{"formula": "Hf2Sn2S7Se", "sg": "Cm", "case": "+2% biaxial strain in the (001) plane, other dimensions held", "xc": "HSE06@PBE", "computed smallest direct gap [eV]": 1.005}
{"formula": "orthorhombic ScInN2", "sg": "Pna2_1", "xc": "PET-OMAD-S (machine-learned potential)", "G_VRH [GPa]": 42.50, "VRH-averaged elastic modulus E [GPa]": 115.5, "isotropic Poisson ratio (VRH)": 0.359, "vL (polycrystal) [km s⁻¹]": 6.058, "shear sound speed (polycrystalline) [km s⁻¹]": 2.839, "Debye temperature from elastic wave velocities [K]": 387.7}
{"formula": "trigonal Rb2LiRhF6", "sg": "P-3m1", "xc": "PET-MAD-S 1.6 (machine-learned potential)", "elastic stiffness c44 [GPa]": 4.10, "isotropic Poisson ratio (VRH)": 0.333}
{"formula": "ZrTiN2", "sg": "R-3m", "case": "at 20 GPa", "xc": "DFT (PBE)", "mean density of states in a window of roughly ±0.2 eV centred on EF [states/eV per atom]": 0.370}
{"formula": "orthorhombic TiGeSi2O8", "sg": "Immm", "case": "-1% biaxial strain in the (100) plane", "xc": "r2SCAN meta-GGA", "effective mass of electrons [m_e]": 1.15}
{"formula": "cubic ZrO2", "sg": "Fm-3m", "case": "at 5 GPa", "xc": "WC", "effective mass of electrons [m_e]": 0.77}
{"formula": "monoclinic Ir2PtCoSi4", "sg": "Pm", "xc": "MACE-MPA-0 (machine-learned potential)", "bulk modulus K [GPa]": 199}
{"formula": "monoclinic SnPtSe4", "sg": "C2/m", "case": "-2.4% biaxial strain in the (100) plane", "xc": "PBE+D3(BJ)", "average volume per atom [Å³/atom]": 22.9}
{"formula": "tetragonal PbTiO3", "case": "at 8 GPa", "xc": "GW (G0W0@PBE)", "computed Eg [eV]": 3.13}
{"formula": "Hf2Ta3C5", "sg": "C2/m", "case": "-1% uniaxial strain along [010]", "xc": "DFT (PBE)", "cell parameter a [Å]": 10.16, "lattice parameter b [Å]": 4.505, "unit-cell parameter c [Å]": 7.179, "D_calc [g/cm3]": 13.71, "mean distance to the closest neighbouring atom [Å]": 2.247, "smallest first-neighbour distance of hafnium [Å]": 2.253}
{"formula": "cubic SnHfO3", "sg": "Pm-3m", "xc": "DFT (PBEsol)", "effective mass of electrons [m_e]": 0.24}
{"formula": "tetragonal YbPd2Pb2", "sg": "I4/mmm", "case": "at 3 GPa", "xc": "DFT (PBEsol)", "volume change [%]": -3.765}
{"formula": "CrI3", "case": "freestanding sheet", "xc": "HSE06 hybrid DFT", "net spin moment [Bohr magnetons per atom]": 0.75}
{"formula": "delta-TaN", "sg": "Fm-3m", "xc": "MS2", "remark": "doubtful", "mean density of states in a window of roughly ±0.2 eV centred on EF [states/eV per atom]": 0.377}
{"formula": "cubic Ba2TiSnO6", "sg": "Fm-3m", "xc": "RPBE", "computed Eg [eV]": 2.50}
{"formula": "rhombohedral RuNiGe4", "sg": "R-3m", "case": "+3% biaxial strain in the (11-20) plane", "xc": "DFT (PBEsol)", "mean density of states in a window of roughly ±0.2 eV centred on EF [states/eV per atom]": 0.505, "E_strain [meV atom⁻¹]": 10.31, "⟨σ∥⟩ (tension positive) [GPa]": 3.272}
{"formula": "CdZnW2O8", "sg": "P2", "case": "+3% biaxial strain in the (010) plane", "xc": "DFT (PBEsol)", "cell parameter a [Å]": 4.983, "lattice parameter b [Å]": 5.647, "unit-cell parameter c [Å]": 5.154, "D_calc [g/cm3]": 7.711, "mean distance to the closest neighbouring atom [Å]": 1.908, "smallest first-neighbour distance of zinc [Å]": 2.094}
{"formula": "rhombohedral AlGaN2", "sg": "R3m", "xc": "HSE06@PBE", "computed Eg [eV]": 3.80}
{"formula": "trigonal Zr10AlSi6Sn", "sg": "P-31m", "xc": "SevenNet-l3i5 (machine-learned potential)", "lowest optical phonon frequency at Γ (imaginary shown as negative) [1/cm]": 85.92}
{"formula": "cubic AgPbLaTeO6", "sg": "F-43m", "xc": "mBJ", "computed smallest direct gap [eV]": 0.174}
{"formula": "trigonal SnSi5", "sg": "P3m1", "case": "+0.5% biaxial strain in the (0001) plane", "xc": "DFT (PBE)", "lowest optical phonon frequency at Γ (imaginary shown as negative) [1/cm]": 67.25}
{"formula": "hexagonal Sn3As4", "sg": "P6_3/m", "xc": "PET-MAD-S 1.6 (machine-learned potential)", "average volume per atom [Å³/atom]": 33.0}
{"formula": "monoclinic Sn4S2SeTe", "sg": "Pm", "case": "-1% biaxial strain in the (100) plane", "xc": "PBE0@PBE", "computed Eg [eV]": 1.31}
{"formula": "monoclinic Sr2ZnWO6", "sg": "P2_1/c", "case": "+2% biaxial strain in the (001) plane, other dimensions held", "xc": "HSE06@PBE", "remark": "doubtful: the step to a band edge, which was taken from another method's bands, may not hold here", "computed Eg [eV]": 4.95}